Simulation summary

TiS<sub>2</sub> [No. 166], scheme: MBD-FI, parts: layers; HSE06+TS (on r2SCAN+rVV10's structures, with its gain from restacking); interlayer binding energy at the HSE06+TS level: 32.0 meV Å⁻²
VSe5 [Cmcm], scheme: MBD-FI, parts: layers; HSE06+TS (on r2SCAN+rVV10's structures); interlayer binding energy at the HSE06+TS level: 18.78 meV Å⁻²
CdI2-type MnI<sub>2</sub>, scheme: MBD-FI, parts: layers; HSE06+TS (on r2SCAN+rVV10's structures); interlayer binding energy at the HSE06+TS level: 14.5 meV Å⁻²
BiScTe<sub>3</sub> [No. 160], scheme: MBD-FI, parts: layers; HSE06+TS (on r2SCAN+rVV10's structures); interlayer binding energy at the HSE06+TS level: 25.2 meV Å⁻²
TaSe<sub>2</sub> [No. 187], scheme: MBD-FI, parts: layers; HSE06+TS; interlayer binding energy at the HSE06+TS level: 31.16 meV Å⁻²
Pb<sub>3</sub>(BO<sub>3</sub>)<sub>2</sub> [No. 12], scheme: MBD-FI, parts: layers; HSE06+TS; interlayer binding energy at the HSE06+TS level: 25.3 meV Å⁻²
CoMnO<sub>4</sub> [No. 26], scheme: MBD-FI, parts: layers; HSE06+TS (on r2SCAN+U+rVV10's structures); interlayer binding energy at the HSE06+TS level: 41.0 meV Å⁻²
HfSe2S [P21/m], scheme: MBD-FI, parts: layers; HSE06+TS (on r2SCAN+rVV10's structures); interlayer binding energy at the HSE06+TS level: 25.7 meV Å⁻²